First-principles data

reactant complex of the gas-phase abstraction Ir(MeCp)(chd) + O → Ir(cyclo[C(CH2)CHCHCHCH])(chd) + OH, triplet; chd: 1,3-cyclohexadiene
functional: PW6B95-D3(BJ)//ωB97X-D3(BJ)
remark: not checked against measurements
enthalpy relative to the separated reactants at 298 K: -127.2 kJ mol⁻¹

reaction MoO2(acac)2* + O* → MoO2(CH3C(O)CHC(CH2)O)(acac)* + OH* on Mo(321), acac: acetylacetonate
functional: harmonic transition-state theory on RPBE//rev-vdW-DF2
remark: the barrier may be far too high, as the path may not begin at the reactant's lowest pose
base-10 logarithm of the per-site forward rate constant in s⁻¹ at 200 °C and unit coverages: -6.7
base-10 logarithm of the per-site forward rate constant in s⁻¹ at 300 °C and unit coverages: -3.3
base-10 logarithm of the per-site forward rate constant in s⁻¹ at 400 °C and unit coverages: -0.9
log10 of the reverse reaction rate per site in s⁻¹ at unit coverages and 300 °C: -4.4

bare W(110), reaction [C5H14NSi]* + AlCl3 → Cl* + [C5H14NSi]AlCl2* at a full inhibitor layer of (dimethylamino)trimethylsilane (bound by SiMe3(NMe2) → SiC5H14N* + ½ H2; 2.0 per nm²), 1.48 nm² cell, gas at 10 Pa
functional: transition-state theory on r2SCAN+rVV10
remark: not checked against measurements; a higher saddle may lie on the way; from a constrained structure, not a true saddle; other bonds change too; with estimated vibrations
lg(r_net / s⁻¹) per site, competing pathways excluded, T = 150 °C: -7.0
lg(r_net / s⁻¹) per site, competing pathways excluded, T = 250 °C: -3.4
lg(r_net / s⁻¹) per site, competing pathways excluded, T = 350 °C: -2.4

reaction of adsorbed WOF4 with adsorbed H to form adsorbed WOF3 and adsorbed HF on the Si-terminated (112) surface of WSi2 in the tetragonal structure
functional: optB88-vdW//rev-vdW-DF2
remark: this method puts whole depositions too far uphill
ΔEr (each adsorbed species calculated separately): -0.18 eV

uncovered, distorted (100) face of TaN in its cubic phase, F atom (in C4F6; bonded to C, and to Ta of the surface; one of 2 alike) of reacted octafluorocyclobutane (split into C4F6 (on Ta) and 2 × F (on Ta)), adsorbed at a surface density of 0.65 × 10¹⁴ per cm²
functional: PBEsol ΔSCF on r2SCAN+rVV10 geometries
remark: not checked against measurements; the thin slab distorts; the surface is metastable, as it has a lower form; the slab is probably too thin, so it may be 0.4 eV off; other products may be lower
ΔEB(F 1s) relative to C-bonded F in C4F8 gas with the surface's pre-adsorption work function added: -2.97 eV

the transition state of the gas-phase reaction HfCpCl3 + SiH(NH2)3 → HfHCpCl2 + SiCl(NH2)3, singlet path; second reactant: a molecular model of a hydride on nitride; surface modeled: silicon nitride
functional: ωB97X-D3(BJ)
remark: another of the model's groups binds in the highest saddle, which may lie too low
imaginary frequency magnitude: 83 cm⁻¹
length of the additional Hf-Si bond between the two reactants: 3.05 Å
order of the additional hafnium-silicon bond between the two reacting species from Mayer analysis: 0.15
length of the additional Hf-N bond between the two reactants: 2.34 Å
order of the additional hafnium-nitrogen bond between the two reacting species from Mayer analysis: 0.42
net Hirshfeld charge on the first reactant moiety: -0.14 e

complexation reaction [WO2(H3SiO4)(OH)(H2O)2] + H4SiO4 ⇌ [WO2(H3SiO4)2(H2O)2] + H2O in aqueous medium, ligand, in any protonation state: silicate
functional: ωB97M-V/SMD//B3LYP-D4 with 12 explicit outer waters
remark: not checked against measurements, and ωB97M-V/SMD's mean absolute error on binding constants is 1.8 log units
log Keq at 25 °C: 0.9
standard Gibbs free energy of reaction at 25 °C: -4.9 kJ mol⁻¹

the gas-phase reaction BCl2(NiPr2) → BHCl2 + iPrN=CMe2
functional: PBE0-D3(BJ)
remark: not checked against measurements; the saddle lies below the separated products
HTS − H_reactants at 298 K, single step: 199.3 kJ mol⁻¹
ΔS‡ (298 K, 1 bar), one step: 2 J/(mol K)

hydroxylated m-ZrO2(-111) slab carrying 4.5 bridging OH per nm², tricarbonyl(trimethylenemethane)ruthenium adsorbed on a full inhibitor layer of bis(dimethylamino)dimethylsilane (bound by SiMe2(NMe2)2 + H* → SiC4H12N* + C2H7N; 2.3 per nm²), A = 1.33 nm², P = 10 Pa
functional: transition-state theory on optB88-vdW//r2SCAN+rVV10
remark: not checked against measurements; the reference layer relaxed to a lower form; with estimated vibrations
log₁₀ of the equilibrium fractional surface coverage of the undissociated molecule at 250 °C, reactions excluded: -9.7

Ba-substituted m-phase Hf0.5Zr0.5O2 (P21/c) with a Ba cation fraction of 9.38% and a compensating O-vacancy fraction of 4.69%, 0 GPa, Zr15Hf14Ba3O61 quasirandom supercell, single configuration
functional: r2SCAN+rVV10
remark: not checked against measurements
mean optical dielectric constant: 4.65

atomic F adsorbed on bare amorphous Al2O3, coverage 0.90 per nm²
functional: rev-vdW-DF2//r2SCAN+rVV10
remark: not checked against measurements; one small patch, and a learned potential made the glass; a bond of the surface opens
binding energy to the surface (negative if bound): -3.42 eV
adsorption energy relative to ½ F2: -2.24 eV

an O vacancy near the interface of amorphous Al2O3 on amorphous SiO2, 1.4 Å into the amorphous SiO2 from interface 2, at a site bonded to 1 Al + 1 Si, Fermi level at the VBM of amorphous Al2O3, against O2 molecules
functional: HISS
remark: one site in one model; not checked against measurements
ΔEf, charge state +2: -1.65 eV

a-HfO2 surface at a coverage of 6.7 OH/nm², band of the torsion of OH bonded to Hf (the lower in wavenumber of 2 such; one mode per cell), cell covering 1.2 square nanometres
functional: rev-vdW-DF2
remark: not checked against measurements; one small patch, and a learned potential made the glass; less sure, as it couples to atoms that were held
integrated IR absorption intensity per cell, polarised along the surface normal: 38 km/mol

Cu interstitial in a-SiBCN with 8% H, net charge +2, Fermi energy at midgap, cell average over ground-state sites
functional: DD-PBE0 on r2SCAN geometries
remark: not checked against measurements; the glass is a bond-switching model; the guest binds to a flaw of the glass in some cells; an electronic state is unsure; the glass settled further in some cells
incorporation energy relative to an isolated Cu atom: -1.87 eV

Ru in place of one Al atom in the top plane of the Al/Co-terminated CoAl(110) surface
functional: r2SCAN+rVV10 on rescaled rev-vdW-DF2 geometries
remark: the same calculation in rev-vdW-DF2 missed its lab check on pure metals; the slab may have a lower magnetic state; magnetic, but relaxed without spin; reference state: magnetic, but relaxed without spin
energy of segregation from the corresponding site 4.1 Å deep to this site (negative if favorable): -0.77 eV

Si–O bond-breaking reaction in the etching of SiO2 by aqueous HF2⁻ with NH4⁺, modeled by the Si(OSiH3)3-OH cluster, 3 extra explicit H2O, [preassociated etchant] = 1 M, associative mechanism
functional: r2SCAN-D4/SMD//B3LYP-D4
remark: this method missed its lab check
Gibbs free energy of the reactant complex relative to the separated reactants at 25 °C: 19.2 kJ mol⁻¹
Gibbs free energy of the first transition state (Si-F bond formation) relative to the separated reactants at 25 °C: 45.3 kJ mol⁻¹
free energy of intermediate 1 (adduct) at 25 °C with respect to the separated reactants: 34.1 kJ mol⁻¹
Gibbs energy ΔG of transition state 2 (transfer of hydrogen) relative to the infinitely separated reactants at 25 °C: 35.4 kJ mol⁻¹
ΔG(IM2) relative to isolated reactants (adduct, T = 25 °C): 25.6 kJ mol⁻¹
ΔG(TS3, Si–O cleavage) vs. separated reactants at 25 °C: 47.7 kJ mol⁻¹

amorphous InGaZnO_x (In/Ga/Zn molar ratio 1/1/2), Zn atom (bonded to 4 O at 1.84 to 2.05 Å), pristine structure from quench run 4
functional: HSE06 on r2SCAN geometries
remark: such values missed their lab check; a learned potential made the glass
nuclear quadrupole coupling constant C_Q of ⁶⁷Zn: -30.7 MHz

diamond cubic Si (Fd-3m), iron–indium complex (Fe_i–In_Si), charge 0, spin 3/2, about C2v symmetry, nucleus: Si with 3 Si at 2.33 to 2.34 Å, 1 Fe at 2.45 Å and 1 In at 2.62 Å, 2.45 Å from the atom with the most spin, mean of 2 alike
functional: DD-PBE0 on HSE06 geometries
net unpaired spin inside the atomic Voronoi polyhedron: 0.090 electrons

amorphous oxide of In and Ga in the atomic ratio 3:1, O atom (neighbours In at 2.15 Å (which has 5 O), In at 2.16 Å (5 O), In at 2.30 Å (6 O), In at 2.33 Å (6 O); 1.95 Å from the defect) at an O vacancy (charge +2; the missing O was bonded to 4 In; nearest metals In at 2.0 Å, In at 2.2 Å, In at 2.3 Å, In at 3.0 Å and Ga at 3.2 Å)
functional: HSE06 ΔSCF on r2SCAN geometries
remark: not checked against measurements; a learned potential made the glass; without the cell's charged background, about 0.2 eV higher per unit of positive charge
O 1s core-level binding energy shift relative to the O average in the defect-free film: 0.34 eV

reaction Ir(acac)(CO)2* → Ir(acac)(CO)* + CO* on Si-terminated IrSi(011) (axes b < a < c), acac: acetylacetonate
functional: harmonic transition-state theory on RPBE//rev-vdW-DF2
remark: the saddle has no imaginary mode on a rigid slab
log10(kf/s⁻¹) at 200 °C: 12.1
log10(kf/s⁻¹) at 300 °C: 12.3
log10(kf/s⁻¹) at 400 °C: 12.4
log10 of the reverse reaction rate per site in s⁻¹ at unit coverages and 300 °C: 6.9
common logarithm of the reaction probability per molecule striking the surface from the gas at 300 °C: -1.0

the reaction H2O* + O* → 2 OH* on Ni/Si-terminated NiSi(111)
functional: r2SCAN+rVV10//rev-vdW-DF2
remark: the same calculation in rev-vdW-DF2 missed its lab check; a lower minimum lies just before the saddle; the top lies below the separated reactants or products
E_act vs. separately adsorbed reactants: -0.23 eV

In–O bond cleavage in InF2(H2O)-OIn(OH)2(H2O) (a cluster model of In2O3) by HCl in aqueous solution, route starting with metal binding of the new group, in 1 M pre-associated etchant with 3 extra explicit solvent waters
functional: ωB97M-V/SMD//B3LYP-D4
remark: this method missed its lab check; includes the metal's uptake of water; the metal may hold too few waters; forms with a further bridge, which can be much lower, were left out
Gibbs free energy of the reactant complex relative to the separated reactants at 25 °C: -117.9 kJ mol⁻¹
Gibbs free energy of the first transition state (In-Cl bond formation) relative to the separated reactants at 25 °C: -70.7 kJ mol⁻¹
Gibbs free energy of the intermediate (bond intact, new non-water ligand on the metal) relative to the separated reactants at 25 °C: -128.6 kJ mol⁻¹
ΔG_TS2 relative to the free reactants (In-O breaking, T = 25 °C): -75.1 kJ mol⁻¹
G_rel of the product complex (25 °C, reference: infinitely separated reactants): -81.8 kJ mol⁻¹

gas-phase reaction ScCl2(OSiMe3) → ScCl2 + OSiMe3
functional: PBE0-D3(BJ)
remark: not checked against measurements
BDE at 298 K: 542.2 kJ mol⁻¹
ΔS_rxn at 298 K and 1 bar: 166 J/(mol K)

cubic Y2O3, zinc-on-yttrium substitution (ZnY), Wyckoff position 24d, 6-fold coordinated by O, mean distance 2.28 Å, chemical potentials at the lowest formation energy: Δμ(Zn) = -2.18 eV, Δμ(Y) = -8.04 eV (referenced to the elements)
functional: r2SCAN with HSE06 band edges + a polaron self-interaction correction
remark: not checked against measurements
formation energy (charge 0, Fermi level at VBM): 2.46 eV

ordered Sc0.125Al0.875N (Cm), interstitial ruthenium (Ru_i), alloy with an ordered atomic arrangement
functional: DD-RSH-CAM
remark: a lower state may be missing; a charge may not be stable; the carriers may be the host's own; this method missed its lab check
max. stable charge state q: 4 e

La_Zr–V_O pair at the 180° domain wall lying in the (100) plane of the polar o-phase (Pca2₁) of ZrO2, with the tetragonal pattern reversed and the polar layers in register, charge +1, defect at (0, 0, 0) and (0.25, -0.25, -0.25) of the non-polar parent's cell, 3-fold O site, one defect per 51 Å² of wall
functional: r2SCAN+rVV10
shortest bond distance around La at the energetically preferred domain-wall site: 2.19 Å
QTAIM (Bader) net charge of La at its lowest-energy position at the domain wall: 2.13 e
shortest La bond length in the preferred domain: 2.19 Å
net Bader charge of La in the lower-energy domain: 2.12 e

water-induced splitting of the BF2-OSi(OH)3 cluster (borosilicate glass model) at its B-O linkage in aqueous medium, +3 explicit H2O, pure H2O, associative
functional: ωB97M-V/SMD//B3LYP-D4
remark: this method missed its lab check
Gibbs free energy of activation ΔG‡ at 25 °C for the greatest climb from the reactants or any previously reached minimum: 43.4 kJ mol⁻¹
log10(k_Eyring/s⁻¹) per bond at 25 °C in pure water: 5.2

zincblende Si0.5Ge0.5, rhodium-on-silicon substitution (RhSi), an ordered alloy, charge +1, atom: Ge with 1 Rh at 2.39 Å and 3 Si at 2.42 Å, 2.4 Å from the defect
functional: r2SCAN ΔSCF
remark: such values missed their lab check; one k-point can split like atoms by about 0.3 eV; less sure, as charge may have moved towards the hole
Ge 2p core-level shift (CLS) referenced to the ideal bulk crystal: 0.19 eV
screening contribution to the Ge 2p binding-energy shift with respect to the pristine crystal: -0.10 eV

amorphous In-Ga-Zn oxide (In:Ga:Zn = 2:1:1), O atom (bonded to 3 In and 1 Zn; 3.00 Å from the defect) at interstitial H (charge +1; as a hydroxyl; nearest metals Ga at 2.5 Å, In at 2.6 Å, In at 2.6 Å, Zn at 2.8 Å and In at 2.9 Å)
functional: HSE06 on r2SCAN geometries
remark: such values missed their lab check; a learned potential made the glass
electric quadrupole coupling constant C_Q of the O-17 nucleus: -2.56 MHz

InGaZnO4 (P2/m), Zn on Ga's site next to interstitial H, Ga and Zn ordered in rows, charge 0, Cs symmetry, local vibrational mode: the 2nd highest of 3, a bend or wag of H across its bond to O
functional: r2SCAN
harmonic vibrational frequency: 872 cm⁻¹

amorphous In-Ga-Zn oxide (In:Ga:Zn = 1:2:1), Ga atom (bonded to 5 O; to 4 O without the defect; 2.45 Å from the defect) at interstitial H (charge +1; as a hydroxyl; nearest metals Ga at 2.4 Å, Ga at 2.4 Å, Ga at 2.7 Å, Ga at 2.8 Å and Ga at 3.2 Å)
functional: HSE06 on r2SCAN geometries
remark: such values missed their lab check; a learned potential made the glass; includes a lasting rearrangement of the glass
⁷¹Ga quadrupole coupling constant (C_Q): -14.8 MHz

P–La pair (neutral atoms, isolated), energetically most favorable electronic state identified
functional: scalar-relativistic r2SCAN
energy of the next electron configuration found above the lowest at 2.2 Å separation: 0.76 eV